DFT results

Ca2ZrO4 (Pbam), (010) surface, 4.9 Å film by r2SCAN+D3(BJ)-ATM → surface energy 1.5 J/m2